DFT results

crystal & symmetry & system & theory & result & experiment \\
\hline
orthorhombic Ti$_2$RhB$_2$ & Cmmm, orthorhombic & - & r²SCAN & volumetric mass density 6.65 g/cm³; energy above the convex hull of competing phases 19 meV/atom; cohesive energy (E$_{coh}$) 6.41 eV atom⁻¹; total DOS at the Fermi energy 0.47 per eV per atom & - \\
trigonal Pb$_2$TeI$_2$ & P3m1, trigonal & - & vdW-DF3-opt2 & volumetric mass density 6.78 g/cm³; energy above the convex hull of competing phases 28 meV/atom & - \\
cubic LiCuAs & F$\bar{4}$3m, cubic & - & r²SCAN & volumetric mass density 5.19 g/cm³; energy above the convex hull of competing phases 94 meV/atom; cohesive energy (E$_{coh}$) 3.12 eV atom⁻¹; total DOS at the Fermi energy 0.46 per eV per atom & - \\
BaSrTl6 & P4/mmm & - & r²SCAN & volumetric mass density 9.53 g/cm³; energy above the convex hull of competing phases 64 meV/atom; cohesive energy (E$_{coh}$) 2.35 eV atom⁻¹; total DOS at the Fermi energy 0.65 per eV per atom & - \\
orthorhombic Zn$_3$F$_7$ & Cmmm, orthorhombic & - & GGA-PBEsol & volumetric mass density 4.00 g/cm³; total DOS at the Fermi energy 0.29 per eV per atom & - \\
rhombohedral Ge$_3$As$_2$Te$_6$ & R$\bar{3}$m, rhombohedral & - & r²SCAN+rVV10 & volumetric mass density 6.31 g/cm³; energy above the convex hull of competing phases 33 meV/atom; cohesive energy (E$_{coh}$) 3.04 eV atom⁻¹ & density 6.29 g/cm³ (trigonal, X-ray density) \\
hexagonal Na$_6$OS$_2$ & P$\bar{6}$2m, hexagonal & - & r²SCAN & volumetric mass density 2.23 g/cm³; energy above the convex hull of competing phases 103 meV/atom; cohesive energy (E$_{coh}$) 2.89 eV atom⁻¹ & - \\
cubic Li$_2$TbTl & Fm$\bar{3}$m, cubic & - & r²SCAN & volumetric mass density 7.89 g/cm³; energy above the convex hull of competing phases -9 meV/atom; total DOS at the Fermi energy 0.19 per eV per atom & - \\
orthorhombic BaSrPt & Pnma, orthorhombic & spin-paired calculation & r²SCAN & volumetric mass density 6.09 g/cm³; total DOS at the Fermi energy 0.291 per eV per atom & - \\
monoclinic K$_5$BiMoO$_4$ & P2$_1$, monoclinic & - & r²SCAN & volumetric mass density 3.22 g/cm³; energy above the convex hull of competing phases 10 meV/atom; cohesive energy (E$_{coh}$) 3.77 eV atom⁻¹ & - \\
ferroelectric Sn$_2$P$_2$S$_6$ & - & - & r²SCAN & volumetric mass density 3.31 g/cm³; energy above the convex hull of competing phases -31 meV/atom; cohesive energy (E$_{coh}$) 3.52 eV atom⁻¹ & density 3.56 g/cm³ \\
ErOBr & R-3m & - & r²SCAN+rVV10 & volumetric mass density 7.28 g/cm³; energy above the convex hull of competing phases 12 meV/atom & - \\
tetragonal Zr$_2$SiAs$_3$ & P$\bar{4}$m2, tetragonal & - & GGA-PBE & volumetric mass density 6.45 g/cm³; energy above the convex hull of competing phases 1 meV/atom; cohesive energy (E$_{coh}$) 5.12 eV atom⁻¹; total DOS at the Fermi energy 0.29 per eV per atom & - \\
monoclinic CdZn$_3$N$_2$Cl$_2$ & Pc, monoclinic & - & r²SCAN & volumetric mass density 4.57 g/cm³; energy above the convex hull of competing phases 37 meV/atom; cohesive energy (E$_{coh}$) 2.78 eV atom⁻¹ & - \\
cubic RhAsSe & P2$_1$3, cubic & - & r²SCAN+rVV10 & volumetric mass density 8.10 g/cm³; energy above the convex hull of competing phases 10 meV/atom; cohesive energy (E$_{coh}$) 4.54 eV atom⁻¹ & RhAsSe (pyrite type, Pa-3): density 8.16 g/cm³ (298 K, X-ray density) \\
cubic Mg$_2$NiGa & Fm$\bar{3}$m, cubic & - & GGA-PBEsol & volumetric mass density 4.71 g/cm³; total DOS at the Fermi energy 0.41 per eV per atom & - \\
Nb3V2Ga3H & P63/mcm & - & r²SCAN & volumetric mass density 7.74 g/cm³; cohesive energy (E$_{coh}$) 4.78 eV atom⁻¹; total DOS at the Fermi energy 0.653 per eV per atom & - \\
monoclinic La$_2$NiGe$_2$ & C2/m, monoclinic & - & r²SCAN & volumetric mass density 6.97 g/cm³; energy above the convex hull of competing phases 54 meV/atom; cohesive energy (E$_{coh}$) 4.85 eV atom⁻¹; total DOS at the Fermi energy 0.67 per eV per atom & - \\
monoclinic Na$_2$BeF$_4$ & P2$_1$/c, monoclinic & - & r²SCAN & volumetric mass density 2.57 g/cm³; energy above the convex hull of competing phases -28 meV/atom; cohesive energy (E$_{coh}$) 4.60 eV atom⁻¹ & density 2.477 g/cm³ (γ', monoclinic, 293 K, pycnometry) \\
cubic Zn$_3$WN$_4$ & P$\bar{4}$3m, cubic & - & DFT-LDA & volumetric mass density 7.80 g/cm³ & - \\
orthorhombic LuSF & Pnma, orthorhombic & - & r²SCAN & volumetric mass density 7.85 g/cm³; energy above the convex hull of competing phases 24 meV/atom; cohesive energy (E$_{coh}$) 5.94 eV atom⁻¹ & LuSF (hexagonal β, P63/mmc): density 6.73 g/cm³ (X-ray density) \\
Pt2Be2Si & P-3m1 & - & GGA-PBEsol & volumetric mass density 10.79 g/cm³; total DOS at the Fermi energy 0.31 per eV per atom & - \\
tetragonal TaNbS & P4/nmm, tetragonal & - & optB86b-vdW & volumetric mass density 10.08 g/cm³; energy above the convex hull of competing phases 6 meV/atom; total DOS at the Fermi energy 0.60 per eV per atom & - \\
hexagonal TiBeB & P$\bar{6}$m2, hexagonal & - & r²SCAN & volumetric mass density 3.86 g/cm³; energy above the convex hull of competing phases 101 meV/atom; cohesive energy (E$_{coh}$) 5.47 eV atom⁻¹; total DOS at the Fermi energy 0.35 per eV per atom & - \\